Sc3GaO [Cmcm, #63] / r2SCAN meta-GGA / DOS within ~0.2 eV of EF: 0.658 states/eV per atom
VTlF2, (11-20) slab, thickness: approx. 10 Å, indexing: ordered cell / DFT (PBEsol) / DOS within ~0.2 eV of EF: 0.425 states/eV per atom / DOS spin polarization near EF: 59.69 % / maximum spin magnetic moment on a single atom: 2.333 Bohr magnetons
ZrPt7Ge2 [I4/mmm], (100) surface, 4.0 Å film / HSE06 hybrid DFT / DOS within ~0.2 eV of EF: 0.448 states/eV per atom
USi3 [Pm-3m] / HSE06 hybrid DFT / DOS within ~0.2 eV of EF: 0.496 states/eV per atom / Fermi-surface average of vF: 5.806 10⁵ m/s
BaSrIn, (110) film, about 14 Å thick / TASK / DOS within ~0.2 eV of EF: 1.369 states/eV per atom
Ir2Pt, (010) slab, roughly 12 Å in thickness, outermost Ir sites occupied by Co / PBEsol+SOC / DOS within ~0.2 eV of EF: 1.438 states/eV per atom / maximum spin magnetic moment on a single atom: 1.617 Bohr magnetons / largest orbital moment magnitude on any atom: 0.115 Bohr magnetons
Nb3Si2(100) [P4/mbm, #127], film 10.1 angstroms in thickness / r2SCAN meta-GGA / DOS within ~0.2 eV of EF: 0.641 states/eV per atom
MoPt [P4/mmm], (101) surface, 11.3 Å film / LDA (VWN) / DOS within ~0.2 eV of EF: 1.067 states/eV per atom
MnNiSe2 [P-3m1, #164] / r²SCAN+rVV10 / DOS within ~0.2 eV of EF: 0.493 states/eV per atom / Fermi-surface average of vF: 1.889 10⁵ m/s / DOS spin polarization near EF: -45.05 % / maximum spin magnetic moment on a single atom: 4.607 Bohr magnetons
Ag2TcI6 [R-3] / HSE06 hybrid DFT / DOS within ~0.2 eV of EF: 0.797 states/eV per atom
PdAu2Zn6 [C2/m, #12] / optPBE-vdW / DOS within ~0.2 eV of EF: 0.208 states/eV per atom
Ti4Ru5Al(101) [P4/mmm, #123], film 8.9 angstroms in thickness / DFT (PBEsol) / DOS within ~0.2 eV of EF: 0.460 states/eV per atom
SnTe5, (100) slab, ≈11-Å-thick layer / HSEsol+SOC (remark: doubtful) / DOS within ~0.2 eV of EF: 0.374 states/eV per atom
Ba6NiAu(10-10) [P-31c, #163], film 13.3 angstroms in thickness / MS1 / DOS within ~0.2 eV of EF: 0.874 states/eV per atom
HfTaC2 [P4/nmm], (100) surface, 4.8 Å film / DFT (PBEsol) / DOS within ~0.2 eV of EF: 0.474 states/eV per atom
Y2Ni2Sn, (100) slab, thickness: approx. 7 Å, indexing: ordered cell / DFT (PBEsol) / DOS within ~0.2 eV of EF: 0.743 states/eV per atom
CaRhCoP2 [I-4m2], (100) surface, 7.8 Å film / HSE06 hybrid DFT / DOS within ~0.2 eV of EF: 0.260 states/eV per atom / DOS spin polarization near EF: -2.87 % / maximum spin magnetic moment on a single atom: 1.040 Bohr magnetons
Hf3Si(111) [Pm-3m, #221], film 7.3 angstroms in thickness / HSE06 hybrid DFT / DOS within ~0.2 eV of EF: 0.897 states/eV per atom
WPt8(001) [I4/mmm, #139], film 5.8 angstroms in thickness / HSE06 hybrid DFT / DOS within ~0.2 eV of EF: 0.583 states/eV per atom
La4InGa2(10-11) [R-3m, #166], film 4.5 angstroms in thickness / DFT-LDA / DOS within ~0.2 eV of EF: 1.473 states/eV per atom
CaMgAuIn, (110) slab, ~12 Å thick, indexed on the ordered crystal's axes, outermost In replaced by Al / optB88-vdW / DOS within ~0.2 eV of EF: 0.513 states/eV per atom
BaPd2Ga(11-20) [R-3m, #166], film 4.4 angstroms in thickness / DFT (PBEsol) (remark: doubtful) / DOS within ~0.2 eV of EF: 0.664 states/eV per atom
PtAg(110) [P4/nmm, #129], film 3.9 angstroms in thickness / DFT (PBEsol) (remark: doubtful) / DOS within ~0.2 eV of EF: 1.273 states/eV per atom
TiCu8 [I4/mmm, #139] / r2SCAN meta-GGA / DOS within ~0.2 eV of EF: 0.669 states/eV per atom
TiMo2Al2 [P4/mbm], (100) surface, 6.7 Å film / DFT (PBEsol) / DOS within ~0.2 eV of EF: 0.896 states/eV per atom
Sc3Ir2In3(10-10) [P-62m, #189], film 12.8 angstroms in thickness / DFT (PBEsol) (remark: doubtful) / DOS within ~0.2 eV of EF: 0.656 states/eV per atom
PdAu2(10-11) [R-3m, #166], film 6.1 angstroms in thickness / SG4 / DOS within ~0.2 eV of EF: 0.585 states/eV per atom
FeCo3Pd2 [P3m1], (11-20) surface, 7.8 Å film / r2SCAN meta-GGA / DOS within ~0.2 eV of EF: 0.665 states/eV per atom / DOS spin polarization near EF: -51.86 % / maximum spin magnetic moment on a single atom: 3.218 Bohr magnetons
Y2CuAl3(010) [Cm, #8], film 11.1 angstroms in thickness / vdW-DF3-opt1 (remark: doubtful) / DOS within ~0.2 eV of EF: 0.723 states/eV per atom
Y3Cu2Zn4, (001) slab, ~8 Å thick, indexed on the ordered crystal's axes, outermost Y replaced by Sc / DFT (PBEsol) / DOS within ~0.2 eV of EF: 0.964 states/eV per atom
TaNiSi(11-20) [R-3m, #166], film 7.7 angstroms in thickness / DFT-LDA / DOS within ~0.2 eV of EF: 0.786 states/eV per atom
NbIr4Al5 [P4/mmm], (110) surface, 4.2 Å film / r²SCAN+SOC / DOS within ~0.2 eV of EF: 0.561 states/eV per atom